When C₂H₅N₃NaO₄PS [P1̄] is calculated with r2SCAN+rVV10, the average Bader charge of S is -1.09 e.